First-principles data

FeSi-type RuSi (P2₁3, #198), [001] axis strained uniaxially by -3%
functional: rVV10
remark: without LO-TO splitting
highest phonon wavenumber at q = 0 (without LO–TO splitting): 433 1/cm

Al₂GaInSb₄ (Amm2, #38)
functional: HLE17
remark: doubtful: the gap is so narrow that the bands may be inverted
direction-averaged hole mass m_h (harmonic mean): 0.084 m0

Mn2Co3Ga (Cmmm)
functional: DFT-PBEsol
polycrystalline P-wave velocity: 6.425 km s⁻¹
S-wave velocity of the polycrystalline material: 3.477 km s⁻¹
Debye temperature Θ_D from the average sound velocity: 516.8 K

C₆Hf₂Ta₃V (P3m1, #156)
functional: PET-OMAD-S (machine-learned potential)
B_0: 280 GPa